## NaGaGeS4 (I-4), aluminum replacing germanium, 1 out of 4
LDA results
computed widest gap near the Fermi level: 2.616 eV
computed gap between filled and empty levels: 0.000 eV

## Rh4Co intermetallic (I4/mmm)
MACE-MPA-0 (machine-learned potential) results
volume: 13.7 Å³ per atom

## RbBC4N4 (rubidium tetracyanoborate) (I4_1/a), silicon replacing boron, 1 out of 4
PET-OMat-S (machine-learned potential) results
substitution energy: 1.82 eV

## Sc6Se2Te3S (C2)
PET-OMAD-S (machine-learned potential) results
transverse speed of sound in a polycrystal: 2.747 km/s
elastic Debye temperature: 326.8 K

## WMo2VTe8 (tungsten molybdenum vanadium telluride) (P3m1), neutral vacancy on the molybdenum sublattice (site 1 of 2), 36 atoms/cell
rVV10 results
largest spin moment on one atom: 1.028 μB

## La3NTeSe (P2_1/m), (0 1 0) slab, thickness t = 4.2 Å
HSE06 results
remark: doubtful: it includes the strain energy of another functional's geometry
surface energy: 0.68 J/m²

## CrGa4 (Im-3m), neutral Ga vacancy, 25-atom cell, Ga-rich
HSE06 results
remark: doubtful: it includes the strain energy of another functional's geometry
formation energy: 3.44 eV

## VMoAs4 (vanadium molybdenum arsenide) (Cm), phosphorus replacing arsenic (next to 3 As, 2 Mo and 1 V), 1 out of 24
optPBE-vdW results
substitution energy: -0.33 eV

## beta-Mn-type Mo3Al2C, platinum replacing aluminum, dopant: Pt, 12.5%
r2SCAN results
remark: doubtful: the cells may differ in a second way, such as a distortion that only some of them made, so their differences needn't come from the stated change
lattice constant a: 6.859 Å
mean distance from the doped site to its 12 nearest neighbours: 2.819 Å
change in volume per atom: 0.270 %

## BaPd2Sb2 (barium palladium antimonide) (P4/nmm), (1 0 0) slab, thickness t = 7.1 Å
PBEsol results
density of states within about 0.2 eV of the Fermi level: 0.703 states/eV per atom

## Hf2CSb (P6_3/mmc), (11-20) slab, thickness t = 6.8 Å
r2SCAN results
mean distance to the nearest neighbour: 2.368 Å
distance between the film's outermost nuclei: 5.674 Å
shortest distance between two atoms: 2.169 Å

## zinc silicate phase II, molybdenum replacing zinc, 1 out of 16
PBEsol results
substitution energy: 4.16 eV